{"compound": "MnAu2Sn", "space_group": "Fm-3m", "system": "ε_[111] = -0.75%, uniaxial", "method": "MACE-MPA-0 (machine-learned potential)", "volume [Å^3/atom]": 18.9}
{"compound": "Zr2NbSi2", "space_group": "P4/mbm", "system": "ε_[110] = -1.2%, uniaxial", "method": "DFT (PBEsol)", "near-Fermi-level density of states (DOS, window half-width ≈ 0.2 eV) [states/eV per atom]": 0.409, "ΔE vs. the undeformed cell [meV per atom]": 2.313, "σ (uniaxial, tension positive) [GPa]": -3.302}